r²SCAN gives Fr₃NbF₈ (francium niobium fluoride) (space group I4̄2m, #121) a mean Bader basin volume V_Bader of Fr of 40.1 Å^3, a mean Bader basin volume V_Bader of Nb of 8.1 Å^3 and a mean Bader basin volume V_Bader of F of 14.5 Å^3. r²SCAN predicts that alpha-lead orthovanadate (space group C2, #5) has an elastic stiffness constant C44 of 20.9 GPa, an elastic stiffness constant C55 of 25.9 GPa, an elastic stiffness constant C66 of 21.1 GPa, an elastic stiffness constant C15 of 10.0 GPa, an elastic stiffness constant C25 of -5.0 GPa and an elastic stiffness constant C35 of -20.7 GPa. r²SCAN predicts that Fe₂Al intermetallic (space group I4/mmm, #139) has a slope of ln(magnetic moment) vs. ln(volume) of 0.63 and a bulk modulus of 150 GPa. r²SCAN predicts that BaAu₂Sn₄ intermetallic (space group P4₂/mnm, #136) has an unscreened plasma frequency of 4.63 eV, a root-mean-square Fermi velocity of 6.90 ×10⁵ m/s, a ρ0λ product of 17.3 ×10⁻¹⁶ Ω m², a minimum plasma frequency of 4.10 eV, a maximum Drude plasma frequency of 4.87 eV and an electrical resistivity times electron mean free path (ρ·λ) for transport along the best axis of 15.5 ×10⁻¹⁶ Ω m². r²SCAN gives ScZr₄Pd₅ intermetallic (space group P4/mmm, #123) an unscreened Drude plasma energy of 5.22 eV, a lowest of the three principal unscreened plasma energies of 4.31 eV, a lowest plasmon energy ħω_pl of 11.31 eV, a plasmonic quality factor −ε1/ε2 at 633 nm of 1.3, a solar absorptance at zero transmittance of 34 % and a light transmittance τv of a 10 nm layer of 55 %. r2SCAN + spin-orbit coupling gives tricalcium phosphate (Ca₃(PO₄)₂) (space group P2₁/c, #14) a valence-band spin-splitting energy of 0.00 meV, a spin-splitting parameter α of the valence band of 0.00 eV Å, an energy separation of the spin-split conduction bands of 0.00 meV and a spin-splitting strength α in the conduction band of 0.00 eV Å. r²SCAN gives Sr₃Al₂ZrO₈ (strontium aluminum zirconium oxide) (space group P3̄m1, #164) an Al–O nearest-neighbor distance of 1.69 Å, a Zr–O nearest-neighbor distance of 2.08 Å and a Sr–O nearest-neighbor distance of 2.24 Å. r2SCAN+rVV10 gives Rb2NpCl8 (space group P-1) an electron effective mass for density of states calculations of 9.7 mₑ, a 300 K effective density of conduction-band states NC of 7.6e+20 cm^-3, an energy distance to the next-lowest conduction band with the same spin orientation of 0.00 eV, an absolute energy difference between the majority- and minority-spin conduction band edges of 0.46 eV, a mh* (DOS) of 16 mₑ and a Nv at room temperature of 1.6e+21 cm^-3. r²SCAN gives La₂Pt₃AuSb₄ (lanthanum platinum gold antimonide) (space group P4̄m2, #115) a Re(ε) at 633 nm of 3.1 and an absorptive part ε2 of the complex permittivity for 633 nm light of 19. r2SCAN+U gives Fe2Ti3Nb(PO4)6 (space group P1) an elastic stiffness constant C24 of -4.9 GPa, an elastic stiffness constant C25 of -0.5 GPa, an elastic stiffness constant C26 of -30.0 GPa, an elastic stiffness constant C34 of -15.3 GPa, an elastic stiffness constant C35 of -19.3 GPa and an elastic stiffness constant C36 of -5.8 GPa. r2SCAN+U predicts that CsO₂₅P₆Si₂Ti₃ (space group C2/c, #15) has an energy separation between the spin-up and spin-down valence band maxima of 2.92 eV and an absolute difference between majority- and minority-spin CBM energies of 0.02 eV. r²SCAN predicts that TaNb₆Ga intermetallic (space group Pm3̄, #200) has a reflectivity (450 nm) of 59 %, a reflectivity (550 nm) of 62 %, a reflectivity (633 nm) of 62 % and a reflectivity (650 nm) of 63 %. r²SCAN predicts that Sr3Zn2Si4 (space group C2/m) has an average net Bader charge per Sr atom of 1.37 e, an average net Bader charge per Zn atom of -0.27 e and an average net Bader charge per Si atom of -0.89 e. r²SCAN predicts that SrMgRh₂Ge₂ (strontium magnesium rhodium germanide) (space group P4mm, #99) has a principal component of the electric field gradient at the strontium site of -6.47 ×10²¹ V/m², an asymmetry parameter η of the Sr EFG tensor of 0.00, a Sr quadrupolar coupling constant CQ (absolute value) of 47.7 MHz, a Sr NQR frequency ν_NQR (highest line) of 7.95 MHz, a principal component of the electric field gradient at the magnesium site of -0.45 ×10²¹ V/m² and an asymmetry parameter η of the Mg EFG tensor of 0.00. r2SCAN+rVV10 gives Rb4KTl3Cl8 (space group R-3m) a slope of Eg versus pressure of -41.6 meV/GPa, a theoretical volumetric deformation potential of the energy gap of 0.88 eV and a bulk modulus of 21.1 GPa. r2SCAN shifted to the HSE06 gap predicts that NaPtIrO₄ (sodium platinum iridium oxide) (space group Imma, #74) has a theoretical offset of the absorption onset above the band gap of 0.13 eV, a threshold energy for direct absorption of 10 per micrometer of 2.42 eV, a direct absorption coefficient at 589 nm of 1.4 per μm and a η_max of an ideal 0.5 μm thick solar cell (direct transitions only) of 19.5 %. r²SCAN predicts that SrAu₃In₃ intermetallic (space group Pmmn, #59) has a hyperbolic spectral bandwidth Δ(ħω) of 0.00 eV and a mean ε2 over 800–2500 nm (interband only, no Drude term) of 48. r²SCAN gives Hf₄InSnB₂ (hafnium indium tin boride) (space group P6̄m2, #187) a Hf–B nearest-neighbor distance of 2.34 Å, a Hf–Sn nearest-neighbor distance of 3.10 Å and a Hf–In nearest-neighbor distance of 3.19 Å. r²SCAN gives ErVB4 (space group Pbam) a nearest-neighbour B–B distance of 1.75 Å, a V–B nearest-neighbor distance of 2.27 Å and an Er–B nearest-neighbor distance of 2.60 Å. r²SCAN gives Gd-155 Moessbauer spectrometry of Ba₂GdCmO₆ (space group Fm3̄m, #225) a gadolinium isomer shift δIS (rel. to source in SmPd₃ matrix) of 0.30 mm/s, a signed quadrupole coupling constant (QCC) of Gd of 2.60 mm/s, a principal component of the electric field gradient at the gadolinium site of 5.90 ×10²¹ V/m² and an asymmetry parameter η of the Gd EFG tensor of 0.00. r2SCAN+rVV10 predicts that K₂PaUS₆ (potassium protactinium uranium sulfide) (space group P4/mmm, #123) has a U–S nearest-neighbor distance of 2.59 Å, a Pa–S nearest-neighbor distance of 2.60 Å and a K–S nearest-neighbor distance of 3.67 Å. r²SCAN gives LaYCuSi₃ (lanthanum yttrium copper silicide) (space group Fmmm, #69) a principal component of the electric field gradient at the lanthanum site of -2.76 ×10²¹ V/m², an asymmetry parameter η of the La EFG tensor of 0.27, a La quadrupolar coupling constant CQ (absolute value) of 13.7 MHz, a La NQR frequency ν_NQR (highest line) of 2.92 MHz, a principal component of the electric field gradient at the yttrium site of -3.18 ×10²¹ V/m² and an asymmetry parameter η of the Y EFG tensor of 0.02. r²SCAN gives Ca₂GeMgN (space group P4/mmm, #123) an E_f of -0.78 eV per atom. r²SCAN gives Ti2Nb4Ge3C3 (space group C2/c) an average net Bader charge per Ti atom of 1.52 e, an average net Bader charge per Nb atom of 1.38 e, an average net Bader charge per Ge atom of -0.94 e and an average net Bader charge per C atom of -1.91 e. r2SCAN+U+rVV10 gives Tl2AgMnBr5 (space group Cmc21) a magnetic moment of 0.00 μB per atom. r²SCAN gives La₅InSi₂ (lanthanum indium silicide) (space group I4/mcm, #140) a μ0M of 0.008 T and a spin polarization at the Fermi level of 45 %. r²SCAN predicts that ScTiN₂ (scandium titanium nitride) (space group P4/mmm, #123) has a Sc 3d partial density of states at the Fermi level per eV per Sc atom of 0.17, a Ti 3d partial density of states at the Fermi level per eV per Ti atom of 0.76 and a N 2p partial density of states at the Fermi level per eV per N atom of 0.085. r2SCAN+rVV10 gives C₂₈H₂₈CoN₂O₆ (space group P1̄, #2) a V/N of 8.8 Å³/atom. r2SCAN + spin-orbit coupling predicts that Y₄Mg₃Co intermetallic (space group P4/mmm, #123) has a μ_orb of Co (spins ∥ c) of 0.056 μ_B and an orbital contribution to the Co magnetic moment with spins oriented along the a axis of 0.057 μ_B. r²SCAN predicts that CaBeOsO₅ (calcium beryllium osmium oxide) (space group C2/c, #15) has an Os-projected spin moment magnitude from a calculation with spin-orbit coupling of 0.73 μ_B. r2SCAN+U gives F₄MgO₄V₃ (space group Pm, #6) an electron effective mass for density of states calculations of 7.2 mₑ, a 300 K effective density of conduction-band states NC of 4.8e+20 cm^-3, an energy distance to the next-lowest conduction band with the same spin orientation of 0.15 eV, an absolute energy difference between the majority- and minority-spin conduction band edges of 1.04 eV, a mh of 11 mₑ and a mh* (DOS) of 7.8 mₑ. r²SCAN predicts that ZrPd₄Al₃ intermetallic (space group R3̄m, #166) has a hyperbolic spectral bandwidth Δ(ħω) of 0.00 eV and a mean ε2 over 800–2500 nm (interband only, no Drude term) of 35.